## monoclinic calcium zirconium sulfide (CaZr$_{4}$S$_{8}$) (C2/m)
r2SCAN meta-GGA results
NN Zr–S separation: 2.53 Å
NN Ca–S separation: 2.84 Å